First-principles data

Ti<sub>3</sub>VSi<sub>8</sub> [Amm2], (001)-plane biaxial strain: -2.4% by r2SCAN meta-GGA -> longest Ti bond length in the first coordination shell 2.816 Å, strain along the (001) plane normal 1.698 %
TiTaNb<sub>2</sub>Co<sub>4</sub> [Amm2], [001] axis strained uniaxially by -1.6% by DFT (PBEsol) -> longest Ti bond length in the first coordination shell 2.839 Å, mean transverse normal strain 0.610 %
NaTiSi<sub>2</sub>O<sub>6</sub> pyroxene [C2/c], [100] axis strained uniaxially by +0.75% by DFT (PBE) -> longest Ti bond length in the first coordination shell 2.128 Å, mean transverse normal strain -0.182 %
TiPdSi<sub>2</sub> [Pmn2<sub>1</sub>], [100] axis strained uniaxially by +1% by DFT (PBE) -> longest Ti bond length in the first coordination shell 3.365 Å, mean transverse normal strain -0.427 %
TiW4 [C2/m], -1.5% uniaxial strain along [010] by DFT (PBE) -> longest Ti bond length in the first coordination shell 2.791 Å, mean transverse normal strain 0.493 %
Ti<sub>4</sub>CN<sub>3</sub> [Cmmm], (001)-plane biaxial strain: -2% by r2SCAN meta-GGA -> longest Ti bond length in the first coordination shell 2.132 Å, strain along the (001) plane normal 1.187 %
TiTa<sub>2</sub>NbC<sub>4</sub> [Cmmm], (001)-plane biaxial strain: -0.8% by DFT-LDA -> longest Ti bond length in the first coordination shell 2.170 Å, strain along the (001) plane normal 0.474 %
C54 titanium disilicide, [001] axis strained uniaxially by -1.5% by DFT (PBE) -> longest Ti bond length in the first coordination shell 2.783 Å, mean transverse normal strain 0.226 %
TiIr<sub>2</sub>PtSi<sub>4</sub> [Pm], [010] axis strained uniaxially by -2% by r2SCAN meta-GGA -> longest Ti bond length in the first coordination shell 2.647 Å, mean transverse normal strain 1.088 %
Zr2Ti3N5 [C2/m], +1.5% biaxial strain in the (001) plane by DFT (PBE) -> longest Ti bond length in the first coordination shell 2.268 Å, strain along the (001) plane normal -0.880 %
HfTiS4 [P2/m], at 1 GPa by PBE+D3(BJ) -> longest Ti bond length in the first coordination shell 2.432 Å, relative volume variation -2.396 %
Ti<sub>3</sub>GeO<sub>8</sub> [Cm], (100)-plane biaxial strain: -1.5% by DFT (PBEsol) -> longest Ti bond length in the first coordination shell 2.047 Å, strain along the (100) plane normal 2.079 %
TiVO<sub>4</sub> [Cm], [010] axis strained uniaxially by +3% by DFT (PBE) -> longest Ti bond length in the first coordination shell 2.140 Å, mean transverse normal strain -0.802 %
Ti<sub>2</sub>CuAl<sub>3</sub> [Cm], (010)-plane biaxial strain: +0.75% by r2SCAN meta-GGA -> longest Ti bond length in the first coordination shell 2.988 Å, strain along the (010) plane normal -0.762 %
BaTi2O5 [C2], -1.2% biaxial strain in the (100) plane by DFT (PBEsol) -> longest Ti bond length in the first coordination shell 2.149 Å, strain along the (100) plane normal 0.888 %
HfTi3O8 [Cm], -2% biaxial strain in the (100) plane by DFT (PBEsol) -> longest Ti bond length in the first coordination shell 2.332 Å, strain along the (100) plane normal 2.417 %
TiGeO<sub>4</sub> [Cmmm], (100)-plane biaxial strain: -2% by DFT (PBE) -> longest Ti bond length in the first coordination shell 1.969 Å, strain along the (100) plane normal 0.795 %
Ti<sub>2</sub>NbVO<sub>8</sub> [Cm], (001)-plane biaxial strain: -2% by DFT (PBEsol) -> longest Ti bond length in the first coordination shell 2.180 Å, strain along the (001) plane normal 1.757 %
TiIr<sub>3</sub>O<sub>8</sub> [P2/m], [001] axis strained uniaxially by +1% by DFT-LDA -> longest Ti bond length in the first coordination shell 1.971 Å, mean transverse normal strain -0.442 %
TiSn<sub>3</sub>O<sub>8</sub> [Immm], [100] axis strained uniaxially by -3% by DFT (PBE) -> longest Ti bond length in the first coordination shell 2.042 Å, mean transverse normal strain 1.081 %
Pb<sub>2</sub>SnTiO<sub>6</sub> [Pmm2], (001)-plane biaxial strain: +0.8% by DFT (PBE) -> longest Ti bond length in the first coordination shell 1.733 Å, strain along the (001) plane normal -1.772 %
Sr<sub>2</sub>HfTiO<sub>6</sub> [Amm2], (001)-plane biaxial strain: -1% by DFT (PBEsol) -> longest Ti bond length in the first coordination shell 1.901 Å, strain along the (001) plane normal 0.808 %
Ti3Co2Ni2Si5 [Pmm2] by DFT (PBE) -> longest Ti bond length in the first coordination shell 3.031 Å
Ba<sub>3</sub>ZrTi<sub>2</sub>O<sub>9</sub> [Amm2], (001)-plane biaxial strain: +1% by r2SCAN meta-GGA -> longest Ti bond length in the first coordination shell 2.118 Å, strain along the (001) plane normal -0.483 %